Calculated properties

According to HSE06, HfScCo (Ima2) (remark: doubtful) has an E<sub>mix</sub> (ref. Sc<sub>2</sub>Co and Hf<sub>2</sub>Co, both I4/mcm) of 32.51 meV atom⁻¹.